| compound | space group | case | theory | remark | result |
|---|---|---|---|---|---|
| orthorhombic Mg7Tm (001) | Cmcm | - | RPBE | on (001), next to Tm | Ea(H2(g) dissociative adsorption, RPBE) 0.119 eV; ΔE‡(H2* dissociation, RPBE) 0.18 eV; ETS for H2 dissociation in RPBE 0.12 eV |
| BaPdTl3 | I4mm | (112) surface | RPBE | on the Tl side of (112), next to Ba | Ea(H2(g) dissociative adsorption, RPBE) 0.836 eV |